First-principles data

Calculations on ZnBe<sub>3</sub>Se<sub>4</sub> [P6<sub>3</sub>mc] with r²SCAN+rVV10 yield a volume of 18.3 Å³/atom.
With r²SCAN, we obtain for the (331) surface of AgAuZn<sub>2</sub> [Fm-3m] a work function of 4.46 eV.